Simulation summary

Q: What does rev-vdW-DF2 give for the reaction HCO* → CO* + H* on Mo(110)?
A: The stretched C-H bond length in the TS geometry (bond breaking) is 1.42 Å, the imaginary frequency of the transition state (magnitude, rigid slab) is 581 1/cm, the Bader charge on the adsorbate in the transition state (net) is -1.01 e and the ΔE_ZPE‡ for the forward reaction is -0.13 eV.

Task: estimate the RPBE + Boltzmann transport with electron-phonon scattering result for cubic LiMgPdSn in F-43m (remark: the same calculation in r2SCAN missed its lab check on Hall coefficients for a constant mean free path).
Answer: ordinary RH at 295 K (low-field limit, negative if electron-like) 2.06 ×10⁻¹⁰ m³/C and phonon-limited Hall mobility μH at 295 K 21 cm² V⁻¹ s⁻¹

Task: estimate the ωB97M-V/SMD//B3LYP-D4 with no outer waters result for [Ni(C2H7NO)(H2O)4]²⁺ + C2H7NO = [Ni(C2H7NO)2(H2O)2]²⁺ + 2 H2O (aqueous) (ligand, in any protonation state: ethanolamine) (remark: this method missed its lab check; the method's mean absolute error on like measurements is 8.1 log units).
Answer: log stability constant (log₁₀ K) at 25 °C 6.3 and standard Gibbs energy of reaction (ΔrG°) at 25 °C -36.2 kJ mol⁻¹

Q: What does BEEF-vdW on rev-vdW-DF2 geometries give for an ordered monolayer of the aminosilane C10H16F9NSi (O-H* + R-SiMe2(NMe2) → O-SiMe2R* + HNMe2, R = 1H,1H,2H,2H-perfluorohexyl) on SiO2(101) (α-cristobalite, 4.9 single Si-OH/nm²) (2.45 molecules/nm², 2 per cell) (remark: not checked against measurements)?
A: The monolayer formation energy per molecule from the uncoated substrate and the vapor (negative values favorable) is -1.19 eV.

Task: estimate the HSE06 ΔSCF on r2SCAN geometries result for the fluorine-silicon pair (F_i–Si_Ga) in wurtzite GaN (charge 0, atom: N with 1 Si at 1.83 Å, 3 Ga at 1.95 to 2.09 Å and 1 F at 2.30 Å, 1.8 Å from the defect) (remark: such values missed their lab check).
Answer: N 1s core-level shift relative to the perfect crystal 0.07 eV

Q: What does RPBE on r2SCAN+rVV10 geometries give for one Bi atom on free-standing graphene with a N-substituted C monovacancy (3 N atoms replacing the rim atoms) (remark: the same calculation in r2SCAN+rVV10 missed its lab check)?
A: The binding strength at the deepest site, measured from the isolated atom (positive if bound) is 1.32 eV, the energy of the transition state for crossing the sheet, with the free atom as zero is 3.95 eV, the energy of the lowest-energy site referenced to the adatom on the pristine sheet is -1.44 eV and the ETS for penetration vs. adatom on the pristine sheet is 3.84 eV.

Q: What does optB88-vdW//rev-vdW-DF2 give for the reaction Al(EtCp)I* → Al(EtCp)* + I* on Al/Ni-terminated NiAl(110) (remark: the same calculation in rev-vdW-DF2 missed its lab check; no saddle was found on the path)?
A: The forward barrier on the proposed reaction coordinate, measured from the adsorbed reactant is 0.00 eV.

Q: What does DFT-HSE06 give for KNi2In9 in P6/mmm (r2SCAN structure)?
A: The resistivity–mean free path product for transport along a, constant-λ approximation is 26.9 ×10⁻¹⁶ Ω m², the ρ₀λ product along c (constant mean free path approximation) is 16.8 ×10⁻¹⁶ Ω m² and the ρ·λ (constant-MFP model, with ρ taken as 3/Tr σ) is 22.4 ×10⁻¹⁶ Ω m².